Simulation summary

ZrScON [P4/mmm]
functional: r²SCAN
total magnetic moment per atom: 0.0 Bohr magnetons per atom

zinc tantalum oxide (ZnTa2O6) [R3]
functional: r²SCAN
total magnetic moment per atom: 0.0 Bohr magnetons per atom

scandium rhodium hydride (ScRhH3) [Imma]
functional: r²SCAN
total magnetic moment per atom: 0.0 Bohr magnetons per atom

RhBi2 intermetallic [C2/m]
functional: r2SCAN+rVV10
total magnetic moment per atom: 0.0 Bohr magnetons per atom

Ga5La3SiO14 [P3]
functional: r²SCAN
total magnetic moment per atom: 0.0 Bohr magnetons per atom

Rb5Hf2Cl13 [C2/m]
functional: r²SCAN
total magnetic moment per atom: 0.0 Bohr magnetons per atom

lutetium bismuth oxide (LuBi3O6) [R3]
functional: r2SCAN+D4
total magnetic moment per atom: 0.0 Bohr magnetons per atom

ThOBr2 [P63/mmc]
functional: r²SCAN
total magnetic moment per atom: 0.0 Bohr magnetons per atom

rubidium nickel fluoride (Rb2NiF6) [Fm-3m]
functional: r2SCAN+rVV10
total magnetic moment per atom: 0.0 Bohr magnetons per atom

lead tin oxide (PbSnO3) [R-3]
functional: r²SCAN
total magnetic moment per atom: 0.0 Bohr magnetons per atom

sodium nitride (NaN3) [I4/mcm]
functional: r²SCAN
total magnetic moment per atom: 0.0 Bohr magnetons per atom

GaAlCl4 [Pnna]
functional: r2SCAN+rVV10
total magnetic moment per atom: 0.0 Bohr magnetons per atom

Li2NiOsH6 [Fm-3m]
functional: r²SCAN
total magnetic moment per atom: 0.0 Bohr magnetons per atom

Ti2Ga intermetallic [P63/mmc]
functional: r²SCAN
total magnetic moment per atom: 0.2 Bohr magnetons per atom

CuAu-ordered In0.5Ga0.5P
functional: r2SCAN+rVV10
total magnetic moment per atom: 0.0 Bohr magnetons per atom

HfIrSn4 intermetallic [P4/nbm]
functional: PBEsol
total magnetic moment per atom: 0.0 Bohr magnetons per atom

GaSCl [Pnnm]
functional: vdW-DF3-opt2
total magnetic moment per atom: 0.0 Bohr magnetons per atom

cesium rubidium tin oxide (CsRbSn2O3) [R-3m]
functional: HSE06
total magnetic moment per atom: 0.0 Bohr magnetons per atom

titanium chromium hydride (TiCrH3) [R3m]
functional: r²SCAN
total magnetic moment per atom: 0.0 Bohr magnetons per atom

hafnium molybdenum oxide (HfMo2O8) [P-3m1]
functional: r²SCAN
total magnetic moment per atom: 0.0 Bohr magnetons per atom

BeInPO4 [Pna21]
functional: r2SCAN+rVV10
total magnetic moment per atom: 0.0 Bohr magnetons per atom

NOF3 [P63mc]
functional: r2SCAN+D4
total magnetic moment per atom: 0.0 Bohr magnetons per atom

ordered PdGa0.5Al0.5 [Fm-3m]
functional: r²SCAN
total magnetic moment per atom: 0.0 Bohr magnetons per atom

magnesium manganese sulfide (MgMn3S4) [Pm-3m]
functional: r²SCAN
total magnetic moment per atom: 0.0 Bohr magnetons per atom